Computed values

At the hybrid DFT (HSE06) level, CoRh₄Si₂ (R3̄m) (120° spin spiral) (remark: doubtful) shows an E − E(parallel-spin start) of -48.74 meV per Co atom.